Computed values

When the etch step (*O)3SiF + HF(g) + H2O(g) → (*O)2SiF2 + *OH + H2O(g) (HF breaking the Si-O back bond, with H2O as the proton's relay; once the site has reacted with 1 HF) on bare α-quartz SiO$_2$(0001), dangling bonds closed as Si–O–Si bridges (1.44 nm² cell) is calculated with r²SCAN+rVV10 (remark: this method missed its lab check on barriers), the activation barrier (from the adsorbed state) is 0.59 eV, the transition-state energy (relative to the separated reactants) is -0.33 eV and the reverse barrier (from the adsorbed products) is 0.09 eV.

We ran rev-vdW-DF2//r²SCAN+rVV10 on the etch step H2O2(g) → H2O (near the surface, with no covalent bond to it) + O (on the site's neighbour Si and a further Si), with the surface's Si-Si parted (the first reaction of H2O2 near the Si-Si back bond of (*Si)2(*SiH)SiH; biaxially strained by +2%) on silicon (100) surface in the 2×1 reconstruction with one hydrogen atom at each end of every dimer (1.23 nm² cell) (remark: r2SCAN+rVV10 missed its lab check on barriers; another bond may react more easily) and found that its activation barrier (from the adsorbed state) is 0.51 eV, its transition-state energy (relative to the separated reactants) is 0.22 eV, its reverse barrier is 5.03 eV and its overall barrier (largest rise from any state to a later one) is 0.51 eV.

When the etch step (*N)SiF3 + HCl(g) + NH3(g) → *NH + NH3(g) + SiClF3(g) (HCl breaking the last Si-N back bond, with NH3 as the proton's relay; once the site has reacted with 2 HF) on β-Si$_3$N$_4$(0001) (NH$_2$: 6.0 nm⁻², NH: 6.0 nm⁻²) (1.50 nm² cell) is calculated with HSE06-D3(BJ)//r²SCAN+rVV10 with a CCSD(T) cluster correction (remark: r2SCAN+rVV10 missed its lab check on barriers; a higher saddle may lie on the way; a proton is already shared or passed in the adsorbed state), the activation barrier (from the adsorbed state) is 1.36 eV and the overall barrier (largest rise from any state to a later one, desorption included) is 1.36 eV.

When the reaction Ge-H* + GaMe3 → Ge-GaMe2* + CH4 (ligand exchange on a hydrogen-ended surface) on Ge(100) (2×1) surface with two H per dimer, one on each dimer atom (1.28 nm² cell) is calculated with rev-vdW-DF2//r²SCAN+rVV10 (remark: not checked against measurements), the activation barrier (from the adsorbed state) is 0.81 eV, the transition-state energy (relative to the separated reactants) is 0.37 eV, the reverse barrier (from the adsorbed products) is 1.64 eV and the overall barrier (largest rise from any state to a later one, desorption included) is 0.81 eV.